Computed values

* K2SnWO6 (Fm-3m): LDA volume 12 Å³ per atom
* AuCd-type PtMo, [010]–[001] shear strain: +1.2%: LDA (VWN) density of states within about 0.2 eV of the Fermi level 0.751 states/eV per atom, mean Fermi velocity 3.667 10⁵ m/s
* VZrS4 (Cm), at the lattice parameters of ZrMoS4: r2SCAN+D3(BJ) calculated band gap 0.0 eV
* In3GaGe4O14 (R-3m): r2SCAN+D3(BJ) volume 10 Å³ per atom